Simulation summary

formula; space group; system; method; remark; ordinary Hall coefficient for B ∥ a and ω_cτ ≪ 1 at 295 K (R_H < 0 for electrons) [×10⁻¹⁰ m³/C]; ordinary weak-field Hall coefficient at 295 K with the field along the c axis (negative for electron-like carriers) [×10⁻¹⁰ m³/C]; ordinary R_H at 295 K (low-field limit, directional average, negative if electron-like) [×10⁻¹⁰ m³/C]
hexagonal Pd2Ge; No. 189; r2SCAN structure; r²SCAN + Boltzmann transport with a constant relaxation time; "this method missed its lab check on Hall coefficients for a constant mean free path; the mean Hall coefficient's sign depends on the scattering that is assumed"; 2.01; -4.96; -0.312
Pt2YB; No. 180; r2SCAN structure; HSE06 + Boltzmann transport with a constant mean free path; "the same calculation in r2SCAN missed its lab check; the mean Hall coefficient's sign depends on the scattering that is assumed"; 20.5; 10.9; 17.3